Calculated properties

* [Ni(NH3)2(H2O)4]³⁺ dissolved in water, doublet state, octahedral geometry: B3LYP-D4/C-PCM with no outer waters shortest bond length from Ni to ammonia 1.908 Å, longest bond length from Ni to ammonia 1.914 Å, shortest bond length from Ni to water 1.950 Å, longest bond length from Ni to water 2.125 Å